Calculated properties

SbN₉ in #148, under 2 GPa by evGW0@r²SCAN → onset of strong absorption (10 per μm) 5.544 eV, reflectance at 589 nm 12.62 %, refractive index at 589 nm 2.102, extinction coefficient at 589 nm 0.000, refractive index at 193 nm 3.495, extinction coefficient at 193 nm 1.621
WSBr₄ in #2 by r²SCAN+rVV10 → onset of strong absorption (10 per μm) 1.686 eV, reflectance at 589 nm 28.46 %, refractive index at 589 nm 2.805, extinction coefficient at 589 nm 1.098, refractive index at 193 nm 1.966, extinction coefficient at 193 nm 0.921
Cu₂LiNa₂FrP₂ in #12 by HSE06 hybrid DFT → onset of strong absorption (10 per μm) 1.980 eV, reflectance at 589 nm 32.89 %, refractive index at 589 nm 3.552, extinction coefficient at 589 nm 0.671, refractive index at 193 nm 1.336, extinction coefficient at 193 nm 1.554
SnGeO4 in I-4 by GW (G0W0 from HSE06) → onset of strong absorption (10 per μm) 6.692 eV, reflectance at 589 nm 4.616 %, refractive index at 589 nm 1.547, extinction coefficient at 589 nm 0.000, refractive index at 193 nm 1.883, extinction coefficient at 193 nm 0.013